Calculated properties

Q: What does AMSET without the carriers' screening of phonons (r2SCAN's bands fitted to HSE06's, with spin-orbit coupling) give for AgGaTe2 in I-42d?
A: The share of polar phonons in the pure crystal's scattering of holes at 300 K is 95 %, the ratio of the best axis's peak power factor with holes at 300 K by AMSET to the worst axis's at that doping is 1.3, the peak power factor with holes at 300 K by AMSET along the best axis is 11.3 μW/(cm K²), the conductivity with 10¹⁹ holes per cm³ at 300 K by AMSET is 145 S/cm and the mobility with 10¹⁹ holes per cm³ at 300 K by AMSET is 91 cm²/(V s).

Task: estimate the r2SCAN+rVV10 result for the (0001) surface of Y3N2 in R-3m.
Answer: surface energy 1.17 J/m²

Q: What does DFT-r2SCAN give for orthorhombic ZrHf2Sb in Cmcm?
A: The net magnetic moment is 0.00 μB per atom.

Q: What does DFT-r2SCAN give for cubic AuIrTi6 in Pm-3 (remark: the magnetic order is undecided)?
A: The net magnetic moment is 0.12 μB per atom.

Task: estimate the r2SCAN, from the Fermi surface result for Sc3Bi2Se in Fddd.
Answer: mean plasma frequency 3.05 eV

Q: What does AMSET without the carriers' screening of phonons (r2SCAN's bands fitted to HSE06's, with spin-orbit coupling) give for Cu2Ga2Se3S in C2?
A: The mobility with 10¹⁹ electrons per cm³ at 600 K by AMSET is 185 cm²/(V s).

Q: What does r2SCAN with independent particles and HSE06's gap, at 589 nm give for tetragonal Li4NH in I41/a?
A: The birefringence at 589 nm, if that lies below the direct gap is 0.148 and the refractive index at 589 nm, if that lies below the direct gap is 2.20.

Q: What does G0W0@r2SCAN give for Hf3GaC2 in P63/mmc?
A: The lifetime of electrons at 2 eV by G0W0 is 11.3 fs, the inelastic mean free path of electrons at 2 eV by G0W0 is 6.0 nm, the inelastic mean free path of electrons at 5 eV by G0W0 is 1.1 nm, the lifetime of holes at 2 eV by G0W0 is 10.0 fs and the inelastic mean free path of holes at 2 eV by G0W0 is 3.56 nm.

Q: What does DFT-r2SCAN give for the (100) surface of MgNiAl3 in P21/m (no spin)?
A: The work function is 4.18 eV.

Q: What does DFT-r2SCAN give for cubic Ca6GeO8 in Fm-3m?
A: The bulk modulus is 116 GPa.

Task: estimate the DFT-r2SCAN result for PbFCl-type BaBrF.
Answer: density 5.13 g/cm³, energy above competing phases -66 meV/atom and cohesive energy 4.86 eV/atom
Experimentally, BaBrF (P4/nmm) has a density of 4.96 g/cm³ (tetragonal).

Task: estimate the DFT-r2SCAN result for CsPd2Sb in P4/nmm.
Answer: density 5.83 g/cm³, energy above competing phases 212 meV/atom, cohesive energy 3.14 eV/atom and states at Fermi level 0.68 per eV per atom